First-principles data

ωB97X-D3(BJ) gives the TS of the protolysis SiCl3F(g) + HCl(g) → SiCl4(g) + HF(g) (singlet path) a Si-F distance (breaking bond) of 1.81 Å, a Si-F Mayer bond order (breaking bond) of 0.73, a H-Cl distance (breaking bond) of 1.45 Å, a H-Cl Mayer bond order (breaking bond) of 0.61, a Si-Cl distance (forming bond) of 2.36 Å and a Si-Cl Mayer bond order (forming bond) of 0.68.